Q: What does MACE-MPA-0+D3(BJ) (machine-learned potential) give for ZnAl2SiN4 in Pm?
A: The E_f is -1.18 eV atom⁻¹.

Q: What does CHGNet 0.3.0 (machine-learned potential) give for tetragonal MoGeO4 in No. 113?
A: The energy relative to the ordered I41md structure is -1.749 meV atom⁻¹.

Task: estimate the HSE result for monoclinic Ba2GeSe4 in No. 11 (under biaxial strain of +3% in the (100) plane).
Answer: calculated direct gap Eg,dir 2.538 eV

Q: What does r²SCAN+D3(BJ) give for orthorhombic carbon dioxide in No. 62 (under an applied pressure of 3 GPa)?
A: The calculated direct gap Eg,dir is 7.609 eV.

Q: What does GGA-PBEsol give for Ti2Fe3Al in P4/mmm?
A: The volume is 12.1 A^3/atom.

Task: estimate the DFT-LDA result for Bi2AlS4I in C2/m.
Answer: volume 24.3 A^3/atom

Task: estimate the rVV10 result for trigonal TiZrTaSe6 in No. 156 (under biaxial strain of +3% in the (0001) plane).
Answer: volume 24.7 A^3/atom

Task: estimate the GW (G₀W₀@PBE) result for trigonal GaAl2Sb3 in No. 156.
Answer: calculated energy gap 1.05 eV